First-principles data

r²SCAN+rVV10 run on anatase TiO2:B (2 B replacing Ti, 1 O vacancy, 12-formula-unit cell), most stable arrangement identified, P1 cell fully relaxed at 0 GPa (remark: not checked against measurements) finished: shortest lattice parameter = 3.779 Å, middle value of the three lattice constants = 3.795 Å, largest of the lattice constants a, b and c = 9.544 Å, unit-cell volume per formula unit (V/Z) = 34.20 Å^3, maximum displacement d_max from ideal sites = 1.17 Å
r²SCAN+rVV10 run on α-PbO2-type TiO2 with 4 Ga for Ti and 2 O vacancies in 8 formula units, lowest-energy configuration in the search, zero-stress geometry, symmetry P-1 (remark: not checked against measurements; the α-PbO2-type cell is probably only metastable; the α-PbO2-type cell is partly reconstructed; the α-PbO2-type cell's phonons weren't tested) finished: shortest lattice parameter = 4.655 Å, middle value of the three lattice constants = 4.999 Å, largest of the lattice constants a, b and c = 5.119 Å, unit-cell volume per formula unit (V/Z) = 28.87 Å^3, maximum displacement d_max from ideal sites = 0.87 Å
r²SCAN+rVV10 run on DyAlO3 (4H), fully relaxed, space group P31c (remark: not checked against measurements; the 4H hexagonal cell's phonons weren't tested) finished: shortest lattice parameter = 5.258 Å, middle value of the three lattice constants = 5.258 Å, largest of the lattice constants a, b and c = 8.945 Å, unit-cell volume per formula unit (V/Z) = 53.54 Å^3, maximum displacement d_max from ideal sites = 0.67 Å
r²SCAN+rVV10 run on BiScO3 crystallizing in the ilmenite structure type, fully relaxed, space group R-3 (remark: not checked against measurements; the ilmenite-type cell's phonons weren't tested) finished: shortest lattice parameter = 5.425 Å, middle value of the three lattice constants = 5.425 Å, largest of the lattice constants a, b and c = 17.959 Å, unit-cell volume per formula unit (V/Z) = 76.29 Å^3, maximum displacement d_max from ideal sites = 0.38 Å
r²SCAN+rVV10 run on brookite TiO2 with 1 Al for Ti and 1 F for O in 8 formula units, lowest arrangement found, stress-free, space group P1 (remark: not checked against measurements; the brookite cell's phonons weren't tested) finished: shortest lattice parameter = 5.098 Å, middle value of the three lattice constants = 5.419 Å, largest of the lattice constants a, b and c = 9.125 Å, unit-cell volume per formula unit (V/Z) = 31.51 Å^3, maximum displacement d_max from ideal sites = 0.14 Å
r²SCAN+rVV10 run on anatase-type TiO2 containing 2 interstitial H and 1 Ti-site Ba for every 16 formula units, most stable arrangement identified, C2 cell fully relaxed at 0 GPa (remark: not checked against measurements) finished: shortest lattice parameter = 3.760 Å, middle value of the three lattice constants = 3.760 Å, largest of the lattice constants a, b and c = 10.205 Å, unit-cell volume per formula unit (V/Z) = 36.06 Å^3, maximum displacement d_max from ideal sites = 0.99 Å
r²SCAN+rVV10 run on SmAlO3 (4H), fully relaxed, space group P31c (remark: not checked against measurements; the 4H hexagonal cell's phonons weren't tested) finished: shortest lattice parameter = 5.309 Å, middle value of the three lattice constants = 5.309 Å, largest of the lattice constants a, b and c = 8.807 Å, unit-cell volume per formula unit (V/Z) = 53.74 Å^3, maximum displacement d_max from ideal sites = 0.36 Å
r²SCAN+rVV10 run on defect-pyrochlore SrHfO3, stress-free, space group Fd-3m (remark: not checked against measurements; the defect-pyrochlore cell's phonons weren't tested) finished: shortest lattice parameter = 10.638 Å, middle value of the three lattice constants = 10.638 Å, largest of the lattice constants a, b and c = 10.638 Å, unit-cell volume per formula unit (V/Z) = 75.25 Å^3, maximum displacement d_max from ideal sites = 0.21 Å
r²SCAN+rVV10 run on anatase TiO2:Al (2 Al replacing Ti, 1 O vacancy, 12-formula-unit cell), single quasirandom supercell with P1 symmetry at zero stress (remark: not checked against measurements) finished: shortest lattice parameter = 3.709 Å, middle value of the three lattice constants = 3.825 Å, largest of the lattice constants a, b and c = 9.592 Å, unit-cell volume per formula unit (V/Z) = 34.01 Å^3, maximum displacement d_max from ideal sites = 1.03 Å
r²SCAN+rVV10 run on TiO2 in the anatase structure, fully relaxed, space group I41/amd (remark: not checked against measurements) finished: shortest lattice parameter = 3.775 Å, middle value of the three lattice constants = 3.775 Å, largest of the lattice constants a, b and c = 9.528 Å, unit-cell volume per formula unit (V/Z) = 33.94 Å^3, maximum displacement d_max from ideal sites = 0.00 Å
r²SCAN+rVV10 run on wurtzite BaO, fully relaxed, space group P63/mmc (remark: not checked against measurements; the wurtzite cell's phonons weren't tested) finished: shortest lattice parameter = 4.521 Å, middle value of the three lattice constants = 4.522 Å, largest of the lattice constants a, b and c = 5.555 Å, unit-cell volume per formula unit (V/Z) = 49.18 Å^3, maximum displacement d_max from ideal sites = 0.64 Å
r²SCAN+rVV10 run on anatase TiO2 with 2 Al for Ti and 1 O vacancy in 16 formula units, lowest arrangement found, stress-free, space group P2/m (remark: not checked against measurements) finished: shortest lattice parameter = 3.720 Å, middle value of the three lattice constants = 3.811 Å, largest of the lattice constants a, b and c = 9.612 Å, unit-cell volume per formula unit (V/Z) = 34.07 Å^3, maximum displacement d_max from ideal sites = 1.21 Å
r²SCAN+rVV10 run on α-PbO2-type polymorph of TiO2 with 1 substitutional Si (Ti site) per 16 TiO2 units, C2 space group, no applied stress (remark: not checked against measurements; the α-PbO2-type cell's phonons weren't tested) finished: shortest lattice parameter = 4.510 Å, middle value of the three lattice constants = 4.861 Å, largest of the lattice constants a, b and c = 5.462 Å, unit-cell volume per formula unit (V/Z) = 29.93 Å^3, maximum displacement d_max from ideal sites = 0.17 Å
r²SCAN+rVV10 run on TiO2 (anatase, 8 f.u.) with Al on 2 of the Ti sites and F on 2 of the O sites, most stable arrangement identified, P2221 cell fully relaxed at 0 GPa (remark: not checked against measurements) finished: shortest lattice parameter = 3.734 Å, middle value of the three lattice constants = 3.734 Å, largest of the lattice constants a, b and c = 9.524 Å, unit-cell volume per formula unit (V/Z) = 33.20 Å^3, maximum displacement d_max from ideal sites = 0.21 Å
r²SCAN+rVV10 run on anatase TiO2 with 1 Ca for Ti and 2 Ta for Ti in 16 formula units, lowest arrangement found, stress-free, space group P1 (remark: not checked against measurements) finished: shortest lattice parameter = 3.804 Å, middle value of the three lattice constants = 3.817 Å, largest of the lattice constants a, b and c = 9.757 Å, unit-cell volume per formula unit (V/Z) = 35.41 Å^3, maximum displacement d_max from ideal sites = 0.32 Å
r²SCAN+rVV10 run on LaAlO3 (4H), fully relaxed, space group P-62c (remark: not checked against measurements; the 4H hexagonal cell's phonons weren't tested) finished: shortest lattice parameter = 5.373 Å, middle value of the three lattice constants = 5.373 Å, largest of the lattice constants a, b and c = 8.891 Å, unit-cell volume per formula unit (V/Z) = 55.58 Å^3, maximum displacement d_max from ideal sites = 0.22 Å
r²SCAN+rVV10 run on KNbO3 crystallizing in the ilmenite structure type, fully relaxed, space group R-3 (remark: not checked against measurements; the ilmenite-type cell's phonons weren't tested) finished: shortest lattice parameter = 5.444 Å, middle value of the three lattice constants = 5.444 Å, largest of the lattice constants a, b and c = 17.493 Å, unit-cell volume per formula unit (V/Z) = 74.83 Å^3, maximum displacement d_max from ideal sites = 0.27 Å
r²SCAN+rVV10 run on alpha-PbO2-type polymorph of TiO2 with 1 scandium and 1 tantalum co-substituted for titanium in every 8 formula units, most stable arrangement identified, C2 cell fully relaxed at 0 GPa (remark: not checked against measurements; the α-PbO2-type cell's phonons weren't tested) finished: shortest lattice parameter = 4.598 Å, middle value of the three lattice constants = 4.946 Å, largest of the lattice constants a, b and c = 5.542 Å, unit-cell volume per formula unit (V/Z) = 31.50 Å^3, maximum displacement d_max from ideal sites = 0.17 Å
r²SCAN+rVV10 run on anatase TiO2:Sc (2 Sc replacing Ti, 1 O vacancy, 16-formula-unit cell), lowest in energy of the configurations tested, no applied stress, space group Pm (remark: not checked against measurements) finished: shortest lattice parameter = 3.786 Å, middle value of the three lattice constants = 3.793 Å, largest of the lattice constants a, b and c = 9.717 Å, unit-cell volume per formula unit (V/Z) = 34.89 Å^3, maximum displacement d_max from ideal sites = 0.44 Å
r²SCAN+rVV10 run on anatase-type TiO2 containing 2 interstitial H and 2 Ti-site La for every 8 formula units, lowest-energy configuration in the search, zero-stress geometry, symmetry P-1 (remark: not checked against measurements; the anatase cell is partly reconstructed) finished: shortest lattice parameter = 3.729 Å, middle value of the three lattice constants = 3.974 Å, largest of the lattice constants a, b and c = 10.916 Å, unit-cell volume per formula unit (V/Z) = 39.64 Å^3, maximum displacement d_max from ideal sites = 1.31 Å
r²SCAN+rVV10 run on anatase TiO2 with 1 In for Ti and 1 F for O in 8 formula units, lowest arrangement found, stress-free, space group Cmm2 (remark: not checked against measurements) finished: shortest lattice parameter = 3.782 Å, middle value of the three lattice constants = 3.797 Å, largest of the lattice constants a, b and c = 9.919 Å, unit-cell volume per formula unit (V/Z) = 35.61 Å^3, maximum displacement d_max from ideal sites = 0.53 Å
r²SCAN+rVV10 run on Ga-doped anatase TiO2 (3 Ga substituting for Ti and 1 interstitial Ga per 12 formula units), most stable arrangement identified, P1 cell fully relaxed at 0 GPa (remark: not checked against measurements) finished: shortest lattice parameter = 3.815 Å, middle value of the three lattice constants = 3.835 Å, largest of the lattice constants a, b and c = 9.452 Å, unit-cell volume per formula unit (V/Z) = 34.57 Å^3, maximum displacement d_max from ideal sites = 0.51 Å
r²SCAN+rVV10 run on alpha-PbO2-type polymorph of TiO2 with 1 gallium and 1 phosphorus co-substituted for titanium in every 8 formula units, most stable arrangement identified, P1 cell fully relaxed at 0 GPa (remark: not checked against measurements; the α-PbO2-type cell is partly reconstructed; the α-PbO2-type cell's phonons weren't tested) finished: shortest lattice parameter = 4.567 Å, middle value of the three lattice constants = 4.900 Å, largest of the lattice constants a, b and c = 5.558 Å, unit-cell volume per formula unit (V/Z) = 31.09 Å^3, maximum displacement d_max from ideal sites = 1.38 Å
r²SCAN+rVV10 run on α-PbO2-type polymorph of TiO2 with 3 substitutional Ce (Ti site) per 8 TiO2 units, single quasirandom supercell with P1 symmetry at zero stress (remark: not checked against measurements; the α-PbO2-type cell is partly reconstructed; the α-PbO2-type cell's phonons weren't tested) finished: shortest lattice parameter = 5.046 Å, middle value of the three lattice constants = 5.109 Å, largest of the lattice constants a, b and c = 5.636 Å, unit-cell volume per formula unit (V/Z) = 36.23 Å^3, maximum displacement d_max from ideal sites = 0.52 Å
r²SCAN+rVV10 run on anatase TiO2:Ba (1 Ba replacing Ti, 1 O vacancy, 16-formula-unit cell), most stable arrangement identified, P1 cell fully relaxed at 0 GPa (remark: not checked against measurements; the anatase cell is partly reconstructed) finished: shortest lattice parameter = 3.775 Å, middle value of the three lattice constants = 3.815 Å, largest of the lattice constants a, b and c = 9.677 Å, unit-cell volume per formula unit (V/Z) = 34.82 Å^3, maximum displacement d_max from ideal sites = 1.31 Å
r²SCAN+rVV10 run on α-PbO2-type TiO2 with 2 B substituted for Ti and 1 O vacancy per 16 formula units, most stable arrangement identified, P1 cell fully relaxed at 0 GPa (remark: not checked against measurements; the α-PbO2-type cell's phonons weren't tested) finished: shortest lattice parameter = 4.584 Å, middle value of the three lattice constants = 4.847 Å, largest of the lattice constants a, b and c = 5.465 Å, unit-cell volume per formula unit (V/Z) = 30.35 Å^3, maximum displacement d_max from ideal sites = 1.12 Å
r²SCAN+rVV10 run on ilmenite-type NdInO3, stress-free, space group R-3 (remark: not checked against measurements; the ilmenite-type cell's phonons weren't tested) finished: shortest lattice parameter = 5.762 Å, middle value of the three lattice constants = 5.762 Å, largest of the lattice constants a, b and c = 15.112 Å, unit-cell volume per formula unit (V/Z) = 72.43 Å^3, maximum displacement d_max from ideal sites = 0.13 Å
r²SCAN+rVV10 run on brookite TiO2 with 4 Al for Ti and 2 O vacancies in 16 formula units, lowest arrangement found, stress-free, space group P-1 (remark: not checked against measurements; the brookite cell's phonons weren't tested) finished: shortest lattice parameter = 5.094 Å, middle value of the three lattice constants = 5.451 Å, largest of the lattice constants a, b and c = 9.225 Å, unit-cell volume per formula unit (V/Z) = 32.00 Å^3, maximum displacement d_max from ideal sites = 1.21 Å
r²SCAN+rVV10 run on brookite cell of 8 TiO2 units with silicon on 1 of its titanium sites, P1 space group, no applied stress (remark: not checked against measurements; the brookite cell's phonons weren't tested) finished: shortest lattice parameter = 5.079 Å, middle value of the three lattice constants = 5.371 Å, largest of the lattice constants a, b and c = 9.057 Å, unit-cell volume per formula unit (V/Z) = 30.88 Å^3, maximum displacement d_max from ideal sites = 0.19 Å
r²SCAN+rVV10 run on anatase TiO2 with 3 Te for Ti in 8 formula units, one quasi-random cell, stress-free, space group P1 (remark: not checked against measurements; the anatase cell is partly reconstructed) finished: shortest lattice parameter = 3.645 Å, middle value of the three lattice constants = 3.827 Å, largest of the lattice constants a, b and c = 11.230 Å, unit-cell volume per formula unit (V/Z) = 38.41 Å^3, maximum displacement d_max from ideal sites = 1.59 Å
r²SCAN+rVV10 run on α-PbO2-type TiO2 with 2 Er substituted for Ti and 1 O vacancy per 12 formula units, most stable arrangement identified, P1 cell fully relaxed at 0 GPa (remark: not checked against measurements; the α-PbO2-type cell is partly reconstructed; the α-PbO2-type cell's phonons weren't tested) finished: shortest lattice parameter = 4.640 Å, middle value of the three lattice constants = 5.018 Å, largest of the lattice constants a, b and c = 5.561 Å, unit-cell volume per formula unit (V/Z) = 32.33 Å^3, maximum displacement d_max from ideal sites = 0.67 Å
r²SCAN+rVV10 run on α-PbO2 form of TiO2 co-doped on the Ti sublattice with 1 Al and 1 V per 16 formula units, most stable arrangement identified, C2 cell fully relaxed at 0 GPa (remark: not checked against measurements; the α-PbO2-type cell's phonons weren't tested) finished: shortest lattice parameter = 4.515 Å, middle value of the three lattice constants = 4.868 Å, largest of the lattice constants a, b and c = 5.482 Å, unit-cell volume per formula unit (V/Z) = 30.12 Å^3, maximum displacement d_max from ideal sites = 0.16 Å